First-principles data

Formula & Method & Remark & D-band centre of top-layer Cu relative to the Fermi level [eV] \\
\hline
Cu(100) with Ga in a quarter of its top layer & r2SCAN+rVV10 & the added element's arrangement is assumed & -2.70 \\